Computed values

- WC in P-6m2, dissolved Be, rich limits set by the pure elements or spontaneous vacancies, ignoring other compounds: RPBE on r2SCAN geometries (remark: the same calculation in r2SCAN missed its lab check; may not be converged with the cell's size; this route is in doubt) activation energy for W-vacancy-mediated diffusion at equilibrium under W-rich conditions, referenced to the most stable site 11.94 eV, equilibrium activation energy for diffusion by the W vacancy mechanism, relative to its most stable site (C-rich limit) 11.13 eV
- tetragonal WSi2 in No. 139, solute V atoms, rich limits from the elemental reference phases or the onset of spontaneous vacancy formation, neglecting secondary compound phases: PBEsol on r2SCAN geometries (remark: the same calculation in r2SCAN missed its lab check; may not be converged with the cell's size; this route is in doubt) activation energy for W-vacancy-mediated diffusion at equilibrium under W-rich conditions, referenced to the most stable site 9.99 eV, equilibrium activation energy for diffusion by the W vacancy mechanism, relative to its most stable site (Si-rich limit) 8.65 eV
- trigonal W2C in No. 162, solute Ge atoms, rich limits from the elemental reference phases or the onset of spontaneous vacancy formation, neglecting secondary compound phases: PBEsol on r2SCAN geometries (remark: the same calculation in r2SCAN missed its lab check) activation energy for W-vacancy-mediated diffusion at equilibrium under W-rich conditions, referenced to the most stable site 3.74 eV, equilibrium activation energy for diffusion by the W vacancy mechanism, relative to its most stable site (C-rich limit) 3.64 eV